amorphous In-Ga-Zn oxide (In:Ga:Zn = 1:1:2), O atom (bonded to 2 In and 1 Zn; 3.91 Å from the defect) at interstitial H (charge +1; as a hydroxyl; nearest metals Zn at 2.4 Å, In at 2.6 Å, In at 2.7 Å, Zn at 2.9 Å and Zn at 3.0 Å) | r2SCAN meta-GGA (remark: not checked against measurements; a learned potential made the glass; without the cell's charged background, about 0.2 eV higher per unit of positive charge; with the core hole its sign may differ) | initial-state O 1s core-level binding energy shift relative to the O average in the defect-free film -0.15 eV | O 1s BE shift (initial state only, same atom, defective minus pristine) 0.11 eV